- LuScO3 (space group Pnma), electrons: r²SCAN + spin-orbit coupling Seebeck coefficient at 300 K (doping 1e+18 per cm³) -714 μV/K, Seebeck coefficient at 300 K (doping 1e+19 per cm³) -516 μV/K, Seebeck coefficient at 300 K (doping 1e+20 per cm³) -323 μV/K, Seebeck coefficient at 300 K (doping 1e+21 per cm³) -161 μV/K
- Ag3TaTe4 (space group P-43m), holes: r²SCAN + spin-orbit coupling Seebeck coefficient at 300 K (doping 1e+18 per cm³) 475 μV/K, Seebeck coefficient at 300 K (doping 1e+19 per cm³) 280 μV/K, Seebeck coefficient at 300 K (doping 1e+20 per cm³) 118 μV/K, Seebeck coefficient at 300 K (doping 1e+21 per cm³) 43 μV/K
- barium silver sulfide (BaAg2S2) (space group P-3m1), free carriers (electrons): HSE06 + spin-orbit coupling Seebeck coefficient at 300 K (doping 1e+18 per cm³) -300 μV/K, Seebeck coefficient at 300 K (doping 1e+19 per cm³) -126 μV/K, Seebeck coefficient at 300 K (doping 1e+20 per cm³) -34 μV/K
- calcium chromium nitride (Ca3CrN4) (space group Pnma), valence-band holes: HSE06 + spin-orbit coupling Seebeck coefficient at 300 K (doping 1e+18 per cm³) 580 μV/K, Seebeck coefficient at 300 K (doping 1e+19 per cm³) 383 μV/K, Seebeck coefficient at 300 K (doping 1e+20 per cm³) 194 μV/K, Seebeck coefficient at 300 K (doping 1e+21 per cm³) 56 μV/K
- Na2BaSi2O6 (space group P2_1), free carriers (electrons): HSE06 + spin-orbit coupling Seebeck coefficient at 300 K (doping 1e+18 per cm³) -392 μV/K, Seebeck coefficient at 300 K (doping 1e+19 per cm³) -203 μV/K, Seebeck coefficient at 300 K (doping 1e+20 per cm³) -63 μV/K
- LaAsS (space group Pnma), electrons: HSE06 + spin-orbit coupling Seebeck coefficient at 300 K (doping 1e+18 per cm³) -151 μV/K, Seebeck coefficient at 300 K (doping 1e+19 per cm³) -137 μV/K, Seebeck coefficient at 300 K (doping 1e+20 per cm³) -31 μV/K
- gold phosphide (Au3P11) (space group Cm), free carriers (electrons): r²SCAN + spin-orbit coupling (remark: The undoped crystal's own electrons and holes change the coefficient by 10 μV/K or more up to 10¹⁸ per cm³ at 600 K and up to 10¹⁹ at 900 K, and the second set's often at heavier doping and lower temperature too. Those values hang on the gap, and on giving electrons and holes the same relaxation time. r2SCAN usually makes a gap too narrow. HSE06 gives these bands a gap of 1.06 eV) Seebeck coefficient at 300 K (doping 1e+18 per cm³) -533 μV/K, Seebeck coefficient at 300 K (doping 1e+19 per cm³) -338 μV/K, Seebeck coefficient at 300 K (doping 1e+20 per cm³) -164 μV/K, Seebeck coefficient at 300 K (doping 1e+21 per cm³) -47 μV/K
- barium silver fluoride (BaAgF5) (space group P-1), valence-band holes: r²SCAN + spin-orbit coupling (remark: The undoped crystal's own electrons and holes change the coefficient by 10 μV/K or more up to 10¹⁸ per cm³ at 900 K, and the second set's often at heavier doping and lower temperature too. Those values hang on the gap, and on giving electrons and holes the same relaxation time. r2SCAN usually makes a gap too narrow. HSE06 gives these bands a gap of 2.98 eV) Seebeck coefficient at 300 K (doping 1e+18 per cm³) 741 μV/K, Seebeck coefficient at 300 K (doping 1e+19 per cm³) 543 μV/K, Seebeck coefficient at 300 K (doping 1e+20 per cm³) 345 μV/K, Seebeck coefficient at 300 K (doping 1e+21 per cm³) 151 μV/K